According to r2SCAN+U, monoclinic LiCuO2 (P21/c, monoclinic) has a shear modulus of 60 GPa and a Young's modulus of 147 GPa.
At the r2SCAN+U level, Ca4Mg3FeSi8O24 (P1) shows a density of 3.37 g/cm³ and an energy above competing phases of 0 meV/atom.
According to r²SCAN, tetragonal Be3SiB2 (I-42d, tetragonal) has a density of 2.48 g/cm³ and a cohesive energy of 4.80 eV/atom.
At the HSE06 level, orthorhombic AlPSe2S2 (P222, orthorhombic) shows a theoretical band gap of 2.5 eV.
According to r²SCAN, the (010) surface plane of monoclinic TcOsSb4 (P2/m, monoclinic) has a work function of 4.6 eV.
According to r2SCAN+rVV10, the (112) surface plane of tetragonal Cr3Mn2 (I4/mmm, tetragonal) has a surface energy of 2.4 J/m².
According to r2SCAN+rVV10, Cs8AuTl3In5Ga3 (P63) has a theoretical band gap of 0.8 eV.
At the r²SCAN level, orthorhombic SrMnO2 (Pca21, orthorhombic) shows a largest atomic moment of 3.78 μB, a magnetisation of 0.00 T and a lead of parallel spins over the best other order of -140.3 meV per magnetic atom.
According to r²SCAN, orthorhombic GdIrO3 (Imma, orthorhombic) has a volume of 13 Å³ per atom.
At the r2SCAN+rVV10 level, PtGaTaTe5 (P-3m1) shows a density of 8.16 g/cm³, an energy above competing phases of 52 meV/atom, a cohesive energy of 4.13 eV/atom and a states at Fermi level of 0.24 per eV per atom.
According to r2SCAN+rVV10, monoclinic titanyl nitrate (P21/c, monoclinic) has a volume of 13 Å³ per atom.
According to r2SCAN+rVV10, trigonal Cr2GeTe3 (P-3, trigonal) has a volume of 25 Å³ per atom.
At the r2SCAN+U level, 2H delafossite YCuO2 shows a density of 4.99 g/cm³.
According to r²SCAN, orthorhombic Hf3WN6 (P2221, orthorhombic) has a volume of 12 Å³ per atom.
At the r2SCAN+rVV10 level, monoclinic NiGaSbS4 (P2/m, monoclinic) shows a net magnetic moment of 0.0 μB per atom.
According to r2SCAN+rVV10, orthorhombic MnRuSb2 (Pnnm, orthorhombic) has a formation energy of -0.2 eV per atom.
At the r2SCAN+U level, triclinic BaNi2HfO6 (P1, triclinic) (remark: the magnetic order is undecided) shows a net magnetic moment of 0.1 μB per atom.
At the r²SCAN level, Y11Sb5O28 (Pm) shows a theoretical band gap of 3.0 eV.
According to r²SCAN, Hf3Te (C2/m) (remark: the magnetic order is undecided) has a largest atomic moment of 0.11 μB, a magnetisation of 0.04 T, a size of the spin polarisation at Fermi level of 31 % and a lead of parallel spins over the best other order of 2 meV per magnetic atom.
At the r²SCAN level, trigonal InGe2 (P-3, trigonal) shows a density of 5.86 g/cm³, a cohesive energy of 3.36 eV/atom and a states at Fermi level of 0.19 per eV per atom.
According to r²SCAN, monoclinic CuSiO (C2, monoclinic) has a formation energy of -1.5 eV per atom.
According to r2SCAN+U, rhombohedral Ca2Mn3F10 (R-3m, rhombohedral) has a shear modulus of 38 GPa and a Young's modulus of 101 GPa.
According to r²SCAN, CdBeO2 (I-42d) has a density of 6.15 g/cm³, an energy above competing phases of 108 meV/atom and a cohesive energy of 4.65 eV/atom.
According to r2SCAN+U, monoclinic KFe2Ti4O11(OH) (C2/m, monoclinic) has a largest atomic moment of 3.97 μB, a magnetisation of 0.00 T and a lead of parallel spins over the best other order of -6 meV per magnetic atom.
According to r2SCAN+rVV10, NbO(CO3) (P42/mnm) has a density of 3.18 g/cm³, an energy above competing phases of 338 meV/atom and a cohesive energy of 6.20 eV/atom.
At the HSE06 level, tetragonal chromium(II,III) oxide (I41/amd, tetragonal) shows a mean altermagnetic splitting in HSE06 of 0.032 eV.
At the rev-vdW-DF2 level, AuPS4 (P-1) shows a binding energy of chains of 101 meV/Å and a free chain's energy above the lowest solid of 101 meV/Å.
At the r²SCAN level, orthorhombic NiAuB (Pmmn, orthorhombic) shows a net magnetic moment of 0.0 μB per atom.
At the r2SCAN+U+rVV10 level, monoclinic LaFeSnO5 (C2/c, monoclinic) shows a largest atomic moment of 3.75 μB, a magnetisation of 0.00 T and a lead of parallel spins over the best other order of -11 meV per magnetic atom.
According to r²SCAN, tetragonal Pa2ZnSi2 (P4/mbm, tetragonal) has a formation energy of -0.4 eV per atom.
At the HSE06 level, trigonal AsTeCl (P3c1, trigonal) shows a theoretical least direct gap of 2.03 eV.
At the r2SCAN+rVV10 level, orthorhombic BeAlAsTe (Pmn21, orthorhombic) shows a density of 4.38 g/cm³, an energy above competing phases of 16 meV/atom and a cohesive energy of 3.82 eV/atom.